DFT results

* trigonal TiAsCl in P3m1, trigonal, biaxial ε<sub>∥</sub> = -1%, (0001) plane: GW (G0W0 from PBEsol) calculated lowest direct band-gap energy E<sub>dir</sub> 1.046 eV